DFT results

amorphous Ga-Zn-O with Ga:Zn = 5:1, Zn atom (bonded to 3 O; to 4 O without the defect; 2.64 Å from the defect) at an O vacancy holding one H (charge +1; as H on metal; the missing O was bonded to 2 Ga and 1 Zn; nearest metals Ga at 2.0 Å, Ga at 2.0 Å, Zn at 2.6 Å, Ga at 3.1 Å and Ga at 3.3 Å)
functional: LAK on r2SCAN geometries
remark: such values missed their lab check; a learned potential made the glass
nuclear quadrupole coupling constant C_Q of ⁶⁷Zn: 43.4 MHz

Be on W's site in amorphous W39Si23N38, mean over sites
functional: DFT-r2SCAN
remark: a learned potential made the glass
local magnetic moment of Be: 0 Bohr magnetons
NN distance around Be: 1.65 Å

isolated Ni atom adsorbed at the B-type ledge of Ag(111) (triangular microfacet geometry)
functional: r2SCAN+rVV10
d(Ag)_min at the bottom of the step: 2.51 Å
Bader net atomic charge at the bottom of the step: 0.12 e
unsigned Hirshfeld atomic spin moment at the foot of the step: 1.05 Bohr magnetons

acac ligand detachment from Rh(acac)3* to give Rh(acac)2* + acac* on Rh(211) with O preadsorbed at 5.6 × 10¹⁴ atoms/cm², 1.78 nm² cell, acac: acetylacetonate
functional: r2SCAN+rVV10//rev-vdW-DF2
remark: the same calculation in rev-vdW-DF2 missed its lab check on clean surfaces' barriers; DFT didn't follow the whole path; the slab's lower magnetic state isn't used
E_a from the adsorbed reactant: 1.11 eV

β-Ga2O3 (C2/m), Zr on Ga's site next to a vacancy of Ga, on the Ga site with 4 O neighbours at a mean 1.84 Å and the Ga site with 4 O neighbours at a mean 1.84 Å, net spin 2 μB at charge 0 and 1 μB at charge -1
functional: DD-r2SCAN
remark: it has rearranged away from the named sites; one charge is never the lowest (negative U); from an extrapolated curve; such barriers missed their lab check, and real ones can be far lower
height of the crossing point above the initial-state minimum in the configuration coordinate diagram, electron capture at q = 0: 0.39 eV

zinc blende indium phosphide, V(In)-O(P) complex, charge -2, C3v symmetry, local vibrational mode: the highest of 2, 2-fold degenerate
functional: DFT-r2SCAN
remark: the cell may be too small
fraction of the mode's kinetic energy localized on the defect's O atom: 0.92

the reactant complex of the gas-phase protolysis Ti(NH2)2I2 + NH3 → Ti(NH2)3I + HI, singlet
functional: ωB97X-D3(BJ)
entropy change from the isolated reactants at 298 K and 1 bar: -152.4 J/(mol K)
sum of Hirshfeld charges on the atoms of the first reactant: -0.23 e

Co (cobalt) (No. 194), tensile loading in the [0001] direction, uniaxial stress state
functional: DFT-PBEsol
remark: past the first instability in PBEsol
length of the most stretched Co–Co bond at 27.5% tensile strain: 2.878 Å
length of the most stretched Co–Co bond at 30% tensile strain: 2.921 Å
length of the most stretched Co–Co bond at 32.5% tensile strain: 2.964 Å
length of the most stretched Co–Co bond at 35% tensile strain: 3.007 Å

melt-quenched amorphous InGaZnO₄ (quench rate 3 K/ps), O atom (bonded to 1 In, 1 Ga and 1 Zn; to 1 In, 2 Ga and 1 Zn without the defect; 2.69 Å from the defect) at an O vacancy holding one H (charge -1; as H on metal; the missing O was bonded to 3 Ga; nearest metals Ga at 1.7 Å, Ga at 2.0 Å, Ga at 2.2 Å, Ga at 3.0 Å and Zn at 3.3 Å)
functional: LAK on r2SCAN geometries
remark: such values missed their lab check; a learned potential made the glass; metals trap two of the electrons, and in HSE06 such forms are almost never as stable as charge +1
¹⁷O quadrupolar coupling constant C_Q: 4.07 MHz

Mo (molybdenum) (No. 229), Ge randomly substituted for Mo, 6.0 defects per 100 lattice sites
functional: r2SCAN on PBEsol geometries
electronic density of states at the Fermi energy, N(E_F): 0.53 states/(eV atom)

In-Ga-Zn oxide (amorphous, 4:1:1 metal atomic ratio), O atom (bonded to 2 In and 1 Ga; 2.92 Å from the defect) at an O vacancy holding one H (charge +1; as H on metal; the missing O was bonded to 2 In, 1 Ga and 1 Zn; nearest metals Ga at 1.6 Å, Zn at 2.1 Å, In at 2.4 Å, In at 2.5 Å and Ga at 3.2 Å)
functional: DFT-r2SCAN
remark: not checked against measurements; a learned potential made the glass; without the cell's charged background, about 0.2 eV higher per unit of positive charge; with the core hole its sign may differ
initial-state oxygen 1s core-electron binding energy minus its mean value in the film without defects: 0.19 eV
initial-state oxygen 1s core-electron binding energy minus that of the same atom without the defect: 0.08 eV

the reaction NH* → H* + N* on Al/Ni-terminated NiAl(110) precovered with 7.5 Al(CH3) per nm², 0.94 nm² cell
functional: r2SCAN+rVV10//rev-vdW-DF2
remark: the same calculation in rev-vdW-DF2 missed its lab check on clean surfaces' barriers; an adsorbed state may be short-lived; the barrier may be too high, as the path starts above the reactants' lowest state; the surface itself rearranges; the layer rearranges into a higher form than its reference, and a lower one may exist
E_a from the adsorbed reactant: 3.05 eV